DFT results

wurtzite gallium mononitride, Li at the Ga position complexed with Sc at the Ga position, charge 0, spin 1, about Cs symmetry, nucleus: Ga with 4 N at 1.93 to 1.96 Å, 1.96 Å from the atom with the most spin, mean of 2 alike by DD-PBE0 on HSE06 geometries => ⁶⁹Ga quadrupole coupling constant 14.0 MHz, net spin within the atom's Voronoi cell -0.003 electrons